DFT results

At the PBEsol level, AlAgPtRu2 (I4mm) shows a cell parameter a of 2.863 angstrom, a cell parameter along the c axis of 17.48 angstrom, a density of 12.34 g/cm3, a mean nearest-neighbor separation of 2.612 angstrom, a smallest first-neighbour distance of platinum of 2.697 angstrom and a longest Pt–X distance (X = first-shell neighbor) of 2.863 angstrom.

At the PBEsol level, ordered Ge0.5Si2.5N4 (Pm) (+0.5% biaxial strain in the (010) plane) shows a cell parameter a of 7.717 angstrom, a cell parameter along the b axis of 2.933 angstrom, a cell parameter along the c axis of 7.740 angstrom, a density of 3.551 g/cm3, a mean nearest-neighbor separation of 1.747 angstrom and a smallest first-neighbour distance of silicon of 1.725 angstrom.

At the r2SCAN level, Ba3WO6 (R-3) (+0.8% biaxial strain in the (0001) plane) shows a cell parameter a of 10.40 angstrom, a cell parameter along the c axis of 11.92 angstrom, a density of 6.170 g/cm3, a mean nearest-neighbor separation of 2.153 angstrom, a smallest first-neighbour distance of tungsten of 1.946 angstrom and a longest W–X distance (X = first-shell neighbor) of 1.954 angstrom.

At the PBEsol level, ReRu4Ir3 (P3m1) (-1% biaxial strain in the (11-20) plane) shows a cell parameter a of 2.697 angstrom, a cell parameter along the c axis of 17.11 angstrom, a density of 17.84 g/cm3, a mean nearest-neighbor separation of 2.621 angstrom, a smallest first-neighbour distance of ruthenium of 2.572 angstrom and a longest Ru–X distance (X = first-shell neighbor) of 2.731 angstrom.

At the r2SCAN level, SnSi2CGe2 (Cm) (+2.4% biaxial strain in the (001) plane) shows a cell parameter a of 12.86 angstrom, a cell parameter along the b axis of 3.770 angstrom, a cell parameter along the c axis of 5.326 angstrom, a density of 4.715 g/cm3, a mean nearest-neighbor separation of 2.164 angstrom and a smallest first-neighbour distance of silicon of 1.910 angstrom.

When unstrained SrWO4 (scheelite type, I41/a) is measured, a = 5.4, c = 11.91 Å. When unstrained SrWO4 (tetragonal, I41/a) is measured, the density is 6.372 g/cm³ (X-ray). According to PBEsol, scheelite SrWO4 (I41/a) (+3.6% uniaxial strain along [001]) has a cell parameter a of 5.375 angstrom, a cell parameter along the c axis of 12.27 angstrom, a density of 6.287 g/cm3, a mean nearest-neighbor separation of 1.929 angstrom, a smallest first-neighbour distance of tungsten of 1.798 angstrom and a longest W–X distance (X = first-shell neighbor) of 1.798 angstrom.

Measurements on ThGeO4 (I41/a) find a = 5.145 Å (scheelite type, X-ray diffraction) and a density of 8.05 g/cm³ (scheelite (α), X-ray density). According to r2SCAN, ThGeO4 (I41/a) has a cell parameter a of 5.152 angstrom, a cell parameter along the c axis of 11.55 angstrom, a density of 7.990 g/cm3, a mean nearest-neighbor separation of 1.873 angstrom, a smallest first-neighbour distance of germanium of 1.769 angstrom and a longest Ge–X distance (X = first-shell neighbor) of 1.769 angstrom.

According to rev-vdW-DF2, PbSnSeTe (R3m) (-2.4% uniaxial strain along [0001]) has a cell parameter a of 4.471 angstrom, a cell parameter along the c axis of 21.18 angstrom, a density of 7.233 g/cm3, a mean nearest-neighbor separation of 3.079 angstrom, a smallest first-neighbour distance of tin of 3.028 angstrom and a longest Sn–X distance (X = first-shell neighbor) of 3.170 angstrom.

Measurements on unstrained IrO2 (rutile, P42/mnm) find a = 4.49, c = 3.14 Å. Measurements on unstrained IrO2 (tetragonal, P42/mnm) find a density of 11.66 g/cm³. According to PBEsol, rutile IrO2 (-2.25% biaxial strain in the (001) plane) has a cell parameter a of 4.383 angstrom, a cell parameter along the c axis of 3.211 angstrom, a density of 12.07 g/cm3, a mean nearest-neighbor separation of 1.931 angstrom, a smallest first-neighbour distance of iridium of 1.931 angstrom and a longest Ir–X distance (X = first-shell neighbor) of 1.985 angstrom.

At the PBEsol level, Ti2CrMoAl12 (P4/mmm) shows a cell parameter a of 3.790 angstrom, a cell parameter along the c axis of 16.71 angstrom, a density of 3.925 g/cm3, a mean nearest-neighbor separation of 2.680 angstrom, a smallest first-neighbour distance of molybdenum of 2.680 angstrom and a longest Mo–X distance (X = first-shell neighbor) of 2.846 angstrom.

At the PBEsol level, Ca3NCl3 (Pm-3m) (at 0.5 GPa) shows a cell parameter a of 5.305 angstrom, a density of 2.675 g/cm3, a mean nearest-neighbor separation of 2.653 angstrom, a smallest first-neighbour distance of calcium of 2.653 angstrom, a longest Ca–X distance (X = first-shell neighbor) of 2.653 angstrom and a ΔV/V0 of -0.893 %.

According to LDA, PbAg2GeO4 (P-3m1) has a cell parameter a of 3.256 angstrom, a cell parameter along the c axis of 12.68 angstrom, a density of 7.981 g/cm3, a mean nearest-neighbor separation of 2.068 angstrom, a smallest first-neighbour distance of germanium of 2.098 angstrom and a longest Ge–X distance (X = first-shell neighbor) of 2.098 angstrom.

According to PBE+D3(BJ), Nb2S3Se (P3m1) has a cell parameter a of 3.331 angstrom, a cell parameter along the c axis of 12.05 angstrom, a density of 5.176 g/cm3, a mean nearest-neighbor separation of 2.484 angstrom, a smallest first-neighbour distance of niobium of 2.449 angstrom and a longest Nb–X distance (X = first-shell neighbor) of 2.596 angstrom.

According to PBE, a 2D slab of TaZrSe4 has a cell parameter a of 3.632 angstrom, a cell parameter along the b axis of 6.311 angstrom, a mean nearest-neighbor separation of 2.633 angstrom, a thickness excluding van der Waals radii of 3.282 angstrom, a smallest first-neighbour distance of tantalum of 2.617 angstrom and a longest Ta–X distance (X = first-shell neighbor) of 2.629 angstrom.

At the PBE+D3(BJ) level, InGa3SeS3 (P3m1) (-2% uniaxial strain along [0001]) shows a cell parameter a of 3.711 angstrom, a cell parameter along the c axis of 15.47 angstrom, a density of 4.492 g/cm3, a mean nearest-neighbor separation of 2.425 angstrom, a smallest first-neighbour distance of indium of 2.496 angstrom and a longest In–X distance (X = first-shell neighbor) of 2.609 angstrom.

According to PBE, SnCuAg2 (Pm) (+2.4% uniaxial strain along [010]) has a cell parameter a of 5.119 angstrom, a cell parameter along the b axis of 4.782 angstrom, a cell parameter along the c axis of 5.884 angstrom, a density of 9.177 g/cm3, a mean nearest-neighbor separation of 2.844 angstrom and a smallest first-neighbour distance of silver of 2.812 angstrom.